| Compound | Space group | Case | Method | Result |
|---|---|---|---|---|
| V$_{3}$Mo(010) surface | Cmcm | thickness t = 12.6 Å | HSE | density of states within about 0.2 eV of the Fermi level 0.979 states/eV per atom |
| ScFeSi | P4/nmm | Cu dopant on a Fe site, 1 of 8 replaced | r²SCAN | lattice constant a 3.897 Å; lattice constant c 6.098 Å; mean distance from the doped site to its 4 nearest neighbours 2.382 Å; change in volume per atom 0.005 % |
| Pb$_{4}$SnTe$_{5}$(110) surface | I4/mmm | thickness t = 9.6 Å | HSE | electron affinity 3.55 eV |
| CsCrSe$_{2}$ | R-3m | - | r²SCAN | formation energy -1.07 eV/atom |
| LaZr$_{4}$Se$_{8}$ | R-3m | Br dopant on a Se site (3-fold site), 1 of 16 replaced | r²SCAN | substitution energy 0.15 eV |
| B20 PtAl | P2$_{1}$3 | Ir dopant on an Al site, 1 of 32 replaced | r²SCAN | substitution energy 3.42 eV |
| La$_{7}$In | Fm-3m | Pb dopant on an In site, 1 of 4 replaced | r²SCAN | density of states within about 0.4 eV of the Fermi level 1.398 states/eV per atom |
| Y$_{3}$PtGa$_{3}$Sn$_{2}$ | P-62m | - | MACE-MPA-0 (machine-learned potential) | bulk modulus 69 GPa |
| Ag$_{2}$CdSnS$_{3}$Se | Cm | - | MACE-MPA-0 (machine-learned potential) | bulk modulus 46 GPa |
| Ag$_{2}$TiF$_{6}$ | P-31m | Cd dopant on an Ag site, 1 of 6 replaced | r²SCAN | lattice constant a 5.550 Å; lattice constant c 4.640 Å; mean distance from the doped site to its 6 nearest neighbours 2.255 Å; change in volume per atom -4.571 % |
| TaW$_{2}$Mo$_{2}$(0001) surface | R-3m | thickness t = 9.1 Å | r²SCAN | mean distance to the nearest neighbour 2.597 Å; distance between the film's outermost nuclei 7.726 Å; shortest distance between two atoms 2.506 Å |
| Ti$_{2}$Ta$_{2}$Zn(010) surface | Fmmm | thickness t = 8.7 Å | r²SCAN | mean distance to the nearest neighbour 2.727 Å; distance between the film's outermost nuclei 6.471 Å; shortest distance between two atoms 2.612 Å |